First-principles data

LDA predicts that ScGa3O6 (R3, no. 146) has an electron effective mass m* of 0.30 m₀.